Calculated properties

compound, symmetry, case, theory, remark, formation energy E_f [eV]
rhombohedral Zr3NO, R-3, "V_Zr^{0}, 30-atom cell, chemical potentials of the pure elements", MACE-MPA-0 (machine-learned potential), -, 2.55
monoclinic Ti5V3C4, Cm, "v_C^{0} (site 3 of 4), 36-atom cell, chemical potentials of the pure elements", MS-B86bl, doubtful: it includes the strain energy of another functional's geometry, 2.44
orthorhombic Pb7Se4Te3, Immm, "Pb_Se^{0} (site 2 of 2), 28-atom cell, chemical potentials of the pure elements", LDA, doubtful: it includes the strain energy of another functional's geometry, 2.35
trigonal CaMg6Y2, P-31m, "V_Mg^{0}, 54-atom cell, chemical potentials of the pure elements", OFR2, doubtful: it includes the strain energy of another functional's geometry, 1.32
Co3Ga2Ge, Cmmm, "neutral Ge vacancy, 24-atom cell, from the pure elements", MACE-MPA-0 (machine-learned potential), -, 0.89
monoclinic Mn2Fe5Ni3, P2/m, "Ni_Mn^{0}, 40-atom cell, chemical potentials of the pure elements", PET-OMat-S (machine-learned potential), -, -0.19
monoclinic HfPt4In, P2_1/m, "In_Hf^{0}, 24-atom cell, chemical potentials of the pure elements", SOGGA11, doubtful: it includes the strain energy of another functional's geometry, 2.94
monoclinic Mg5Rh6Sn, C2/m, "V_Rh^{0} (next to 6 Mg and 2 Sn), 36-atom cell, chemical potentials of the pure elements", r2SCAN, -, 1.24